DFT results

LDA gives a (110)-oriented surface of CaMgAgGa in #216 (slab thickness = 4.9 Å) a WF of 3.21 eV.

r²SCAN+rVV10 predicts that an antimony atom occupying a molybdenum lattice site in WMoS<sub>3</sub>Se in #2 (on 1 of 4 sublattice sites) (remark: doubtful) has a total magnetic moment per cell of 0.125 Bohr magnetons and a maximum local spin moment of 0.081 Bohr magnetons.

PBEsol gives Al substituting for Mg in MgV2O4 in I41/amd (1 in 4) (remark: not the ground state) a density of states N(E) averaged over approximately E<sub>F</sub> ± 0.4 eV of 0.614 states/eV per atom, a spin polarization near E<sub>F</sub> of 68.91 %, a total magnetic moment per cell of 16.09 Bohr magnetons and a maximum local spin moment of 1.587 Bohr magnetons.

PBEsol predicts that a neutral native yttrium interstitial in Y<sub>8</sub>CoIn<sub>3</sub> in #186 (pure-element reservoirs, 24-atom supercell) has an E<sub>form</sub> of 3.17 eV.

EAM (force field) predicts that CoAgAl2 in Cmme (remark: doubtful: it relaxed to a cell whose proportions differ from the given one's by over 8%) has a cell volume per atom of 15.4 Å³/atom.

PBEsol gives Cu substituting for Ag (next to 12 Ag) in Ag2Al in P4/nmm (1 in 16) (remark: doubtful) a density of states N(E) averaged over approximately E<sub>F</sub> ± 0.4 eV of 0.354 states/eV per atom.

r²SCAN gives Bi substituting for Te (site 7 of 8) in MgCd6HgTe8 in Pm (1 in 16) a lattice parameter along the a axis of 7.990 Å, a lattice constant b of 4.625 Å, a c-axis length of 15.49 Å, an average bond length at the dopant site (4 nearest neighbors) of 2.866 Å and a change in average atomic volume of 0.378 %.

PBEsol gives Br substituting for O (site 1 of 3) in Sr2Cu3O5 in Cmmm (20% Br) a density of states N(E) averaged over approximately E<sub>F</sub> ± 0.4 eV of 0.168 states/eV per atom.

BEEF-vdW predicts that Sr<sub>2</sub>Zn<sub>6</sub>Ga<sub>3</sub> in #189 has a calculated band gap of 0.00 eV.

MVS gives ScPdZn<sub>4</sub> in #216 a density of states N(E) averaged over approximately E<sub>F</sub> ± 0.4 eV of 0.627 states/eV per atom.

GAM gives Ru<sub>2</sub>CoNi<sub>2</sub>Al<sub>5</sub> in #123 a density of states N(E) averaged over approximately E<sub>F</sub> ± 0.4 eV of 0.519 states/eV per atom, a spin polarization near E<sub>F</sub> of 2.86 % and a maximum local spin moment of 0.625 Bohr magnetons.

r²SCAN+SOC predicts that a (101)-oriented surface of PdTl<sub>2</sub> in #140 (slab thickness = 10.9 Å) has a WF of 3.99 eV.

MACE-MPA-0 (machine-learned potential) gives a neutral O vacancy (next to 2 Sn) in Ba4CaSn3O12 in Im-3m (40-atom cell, from the pure elements) an E<sub>form</sub> of -0.52 eV.

r²SCAN gives a (110)-oriented surface of FeIr<sub>8</sub> in #139 (slab thickness = 11.4 Å) a WF of 5.48 eV.

PET-OMAD-S (machine-learned potential) gives a mercury atom occupying a zinc lattice site (next to 4 Ta and 8 Zn) in TaCuZn<sub>2</sub> in #99 (on 1 of 16 sublattice sites) a substitution energy E<sub>sub</sub> of 0.56 eV.

HSE06 predicts that a sheet of AsP5 has a calculated largest energy gap near the Fermi level of 1.685 eV and a calculated energy gap between occupied and unoccupied states of 1.685 eV.